Simulation summary

interstitial O near the amorphous Al2O3/β-Ga2O3(-201) interface, 0.7 Å into the β-Ga2O3 from interface 1, bonded to 1 Al + 1 Ga + 1 O at charge +1, bonded to 3 Al at charge -2 by r2SCAN (remark: one site in one model; shallow levels aren't counted; the defect moves or rebonds away from this site; its depth differs with its charge) -> favoured charge state q at E_F = E_VBM of β-Ga2O3 1 e, stable charge state q for E_F at conduction-band minimum of β-Ga2O3 -2 e
amorphous ternary oxide containing indium and gallium in a mole ratio of 1 to 2, O atom (bonded to 1 In and 2 Ga; 3.72 Å from the defect) at interstitial H (charge +1; as a hydroxyl; nearest metals Ga at 2.3 Å, Ga at 2.4 Å, In at 2.8 Å, Ga at 3.0 Å and Ga at 3.0 Å) by r2SCAN (remark: not checked against measurements; a learned potential made the glass; without the cell's charged background, about 0.2 eV higher per unit of positive charge; with the core hole its sign may differ) -> O 1s binding energy shift in the initial-state approximation, relative to the O mean in the pristine film -0.26 eV, O 1s BE shift (initial state only, same atom, defective minus pristine) 0.01 eV
fluorinated monoclinic HfO2(-111), with 18.3 F per nm², intact adsorbed AlMe2(OiPr), coverage 0.76 per nm² by r2SCAN on r2SCAN+rVV10 geometries (remark: the surface is metastable, as it has a lower form; a bond of the surface opens) -> ΔE_vac relative to the adsorbate-free surface -1.52 eV
amorphous 1:1:4 indium-gallium-zinc oxide, O atom (bonded to 1 Ga and 3 Zn; 2.44 Å from the defect) at an O vacancy holding one H (charge +1; as H on metal; the missing O was bonded to 2 In and 2 Zn; nearest metals In at 1.9 Å, Zn at 2.0 Å, Zn at 2.2 Å, In at 3.0 Å and Ga at 3.0 Å) by HSE06 on r2SCAN geometries (remark: such values missed their lab check; a learned potential made the glass; the sign means little, as η is near 1) -> ¹⁷O NMR quadrupolar coupling parameter C_Q 3.18 MHz
m-ZrO2, Al–H complex (Al(Zr)–H(i)), charge -1, spin 1/2, about C1 symmetry, nucleus: O with 4 Zr at 2.16 to 2.28 Å, 2.18 Å from the atom with the most spin by HSE06 (remark: this charge is never the stable one; the sign means little, as η is near 1) -> ¹⁷O nuclear quadrupole coupling e²Qq/h 0.44 MHz, EFG asymmetry parameter η 0.97
aqueous conversion of [Cd(C2O4)2(H2O)2]²⁻ (distorted octahedral, singlet, ligand bound by 4 carboxyl O) to [Cd(C2O4)2(H2O)3]²⁻ (octahedral, singlet, ligand bound by 3 carboxyl O), balanced by liquid water; ligand, in any protonation state: oxalate by LC-ωPBE-D3(BJ)/SMD//B3LYP-D4 with no outer waters (remark: not checked against measurements) -> standard ΔG at 25 °C 30.6 kJ/mol
TS(MoO2I2 + SiHCl3 → MoO2(SiCl3)I + HI, gas-phase silylation), singlet-state reaction by ωB97X-D3(BJ) -> imaginary-mode wavenumber (magnitude) 330 cm^-1, Mo···H separation in the additional bonding contact between the reactants 2.11 angstrom, MBO(Mo–H) for the additional bond between reactants 1 and 2 0.16, total Hirshfeld charge of the reactant 1 fragment 0.01 e
Ta(110) (clean surface), C atom (in CO; bonded to O, and to 4 Ta of the surface) of the adsorbed product of the step Mo(CO)6 → Mo(CO)5* + CO*, 0.81 nm⁻² coverage by r2SCAN ΔSCF on r2SCAN+rVV10 geometries (remark: not checked against measurements; the product may have lower forms) -> C 1s core-level shift (work function of the adsorbate-free surface added) with respect to C bound to O and Mo in gaseous molybdenum hexacarbonyl -4.45 eV, initial-state part of the C 1s shift (relative to C bonded to O and Mo in gaseous hexacarbonylmolybdenum, after adding the adsorbate-free surface's work function) -0.94 eV, final-state (screening) part of the C 1s shift (relative to C bonded to O and Mo in gaseous hexacarbonylmolybdenum, after adding the adsorbate-free surface's work function) -3.51 eV